DFT results

Within DFT (r2SCAN), a neutral Ga vacancy in Heusler Ni2TiGa in Fm-3m (Ga-rich) (remark: ends as Ni on Ga's site beside a vacancy of Ni) is found to have a unrelaxed formation energy of 3.19 eV and a change of net moment of 0.0 μB.